Simulation summary

Compound; Symmetry; Theory; Result
BaMg₂PdZn; P4/mmm, No. 123; DFT-r2SCAN; mean atomic volume 25.9 Å3/atom
AgSnH2F8; P-1; r²SCAN+rVV10; "shortest H–F distance 1.01 Å; shortest Sn–F distance 1.90 Å; shortest Ag–F distance 2.07 Å"
Au₅Ge₂Bi₂; C2/m, No. 12; DFT-r2SCAN; "absorptive part of the interband relative permittivity at 0.5 eV 59; absorptive part of the interband relative permittivity at 0.75 eV 57; absorptive part of the interband relative permittivity at 1 eV 50; absorptive part of the interband relative permittivity at 1.25 eV 39; absorptive part of the interband relative permittivity at 1.5 eV 34; absorptive part of the interband relative permittivity at 2 eV 25"
PaPuO6; I4/m; r²SCAN shifted to the HSE06 gap; "RI at 589 nm (polarization ⊥ c) 2.32; index of refraction along c at a wavelength of 589 nm 2.29"
Mg4AgAu15; P4/mmm; DFT-r2SCAN; "avg. Bader charge (Mg) 1.65 e; avg. Bader charge (Ag) 0.28 e; avg. Bader charge (Au) -0.46 e"
NbRh₂; Cmmm, No. 65; DFT-r2SCAN; "average volume of niobium atoms by Bader partitioning 12.7 Å³; average volume of rhodium atoms by Bader partitioning 16.0 Å³"
Sr₃In₂Sn₃; Cmcm, No. 63; DFT-r2SCAN; Fermi-level DOS including spin-orbit effects 0.26 per eV per atom
FeCuAl2; Fm-3m; DFT-r2SCAN; g(E_F) 0.32 per eV per atom
Sr₂HgNpS₅; Cmc2₁, No. 36; DFT-HSE06; calculated electronic band gap 1.86 eV
RbCa₂Br₅; Immm, No. 71; r²SCAN+rVV10 shifted to the HSE06 gap; "index of refraction along a at a wavelength of 589 nm 1.82; index of refraction for b-polarized light (589 nm) 1.84; index of refraction along c at a wavelength of 589 nm 1.85"
La₂SnSe; Cmcm, No. 63; r²SCAN+rVV10; "zz component of the Sn electric-field-gradient tensor in its principal axis system -16.8 ×10²¹ V/m²; asymmetry parameter of the electric field gradient at Sn 0.34; zz component of the Se electric-field-gradient tensor in its principal axis system -4.92 ×10²¹ V/m²; asymmetry parameter of the electric field gradient at Se 0.00"
Ba₃Pd₄Ge₄; Immm, No. 71; DFT-r2SCAN; "reflectivity at 450 nm 31 %; reflectivity at 550 nm 52 %; reflectivity at 633 nm 57 %; reflectivity at 650 nm 57 %"